Computed values

Calculations on SnBiSbTe4 (space group I-4m2, #119) with AM05 yield a calculated Eg of 0.00 eV. With MS2, we obtain for NiAs-type titanium monosulfide (uniaxial strain ε = -0.5% along [0001]) a calculated Eg of 0.00 eV.